Simulation summary

When the (121) surface plane of strontium hafnate (SrHfO3) (Pnma) is calculated with r2SCAN+rVV10, the surface formation energy is 1.63 J m-2.
We ran r2SCAN+rVV10 on HgIn2S4 (Fd-3m) and found that its formation energy per atom is -0.65 eV/atom.
When Ti24BN15 (R3) (no spin) is calculated with r2SCAN, the formation energy per atom is -1.54 eV/atom.
We ran r2SCAN on Sc31AlO32(O2)16 (Cm) and found that its theoretical bandgap energy is 3.93 eV.